{"formula": "rhombohedral Ga4InP5", "sg": "R3m, rhombohedral", "case": "(11-20) slab, 5.9 Å thin film", "xc": "HISS", "computed band gap [eV]": 1.37}
{"formula": "monoclinic Re2CaO8", "sg": "C2/m, monoclinic", "xc": "GGA-PBEsol", "computed band gap [eV]": 4.05}
{"formula": "tetragonal AlIn2As2Sb", "sg": "I-4m2, tetragonal", "case": "(100) slab, 8.6 Å thin film", "xc": "HSE", "computed band gap [eV]": 1.30}
{"formula": "hexagonal Fe6Ge2P", "sg": "P-62m, hexagonal", "case": "(10-10) slab, 16.4 Å thin film", "xc": "HSE", "computed band gap [eV]": 0.00}
{"formula": "Fe2Pt6Ni", "sg": "Fmmm", "xc": "HSE", "computed band gap [eV]": 0.00}
{"formula": "trigonal Ga2AlB3N6", "sg": "P31m, trigonal", "xc": "HSE06@PBE", "computed band gap [eV]": 5.14}
{"formula": "tetragonal CrMn2GeN", "sg": "I4/mcm, tetragonal", "case": "(100) slab, 7.8 Å thin film", "xc": "PBEsol+DMFT", "computed band gap [eV]": 0.00}
{"formula": "monoclinic SbGaTe3", "sg": "P21/m, monoclinic", "case": "atomically thin sheet, N = 2 layers", "xc": "SCAN+rVV10", "remark": "doubtful: the cell may not be fully relaxed", "computed band gap [eV]": 0.25}
{"formula": "trigonal TlBaAs", "sg": "P3m1, trigonal", "case": "(11-20) slab, 11.5 Å thin film", "xc": "MGGAC", "computed band gap [eV]": 0.91}
{"formula": "CdSbP", "sg": "C2", "case": "(100) surface, 4.4 Å film", "xc": "LDA", "computed band gap [eV]": 1.00}
{"formula": "YScCu2O4", "sg": "P-3m1", "xc": "r²SCAN", "computed band gap [eV]": 2.67}
{"formula": "orthorhombic In3Rh2Ir", "sg": "Cmmm, orthorhombic", "xc": "GGA-PBEsol", "computed band gap [eV]": 0.00}
{"formula": "rhombohedral GaCr2C", "sg": "R-3m, rhombohedral", "case": "(11-20) slab, 7.1 Å thin film", "xc": "HSE12", "computed band gap [eV]": 0.00, "measured": "bulk GaCr2C (Cr2AlC type, P63/mmc): band gap = 0 eV (a metal, no gap)"}
{"formula": "rhombohedral Al3InBAs5", "sg": "R3m, rhombohedral", "case": "(11-20) slab, 7.9 Å thin film", "xc": "HSE", "computed band gap [eV]": 1.59}
{"formula": "tetragonal Au4RhSc5", "sg": "P4/mmm, tetragonal", "case": "(110) slab, 9.4 Å thin film", "xc": "r²SCAN+SOC", "computed band gap [eV]": 0.00}
{"formula": "orthorhombic Mo2V", "sg": "Cmcm, orthorhombic", "case": "(010) slab, 19.5 Å thin film", "xc": "GGA-PBEsol", "computed band gap [eV]": 0.00}
{"formula": "Ge2Sn3SiC6", "sg": "P1", "xc": "r²SCAN", "computed band gap [eV]": 0.00}
{"formula": "CaAu2GeS2Se2", "sg": "C2", "xc": "PBEsol0", "computed band gap [eV]": 2.86}
{"formula": "monoclinic RbSb", "sg": "P21/c, monoclinic", "xc": "HSE", "computed band gap [eV]": 1.17, "measured": "RbSb (phase not stated): band gap = 0.88 eV"}
{"formula": "SrMgZn2Si2", "sg": "P-3m1", "xc": "GGA-PBEsol", "computed band gap [eV]": 0.00}
{"formula": "monoclinic Mg2B", "sg": "C2/m, monoclinic", "case": "(010) slab, 9.4 Å thin film", "xc": "LDA", "computed band gap [eV]": 0.00}
{"formula": "rhombohedral CoIr", "sg": "R-3m, rhombohedral", "case": "(10-11) slab, 4.5 Å thin film", "xc": "GGA-PBEsol", "computed band gap [eV]": 0.00}
{"formula": "RuPt2Ni2Al5", "sg": "P4mm", "case": "(110) surface, 6.4 Å film", "xc": "r²SCAN+rVV10", "computed band gap [eV]": 0.00}
{"formula": "tetragonal Sn2Ir2Ba", "sg": "I4/mmm, tetragonal", "xc": "GGA-PBEsol", "computed band gap [eV]": 0.00}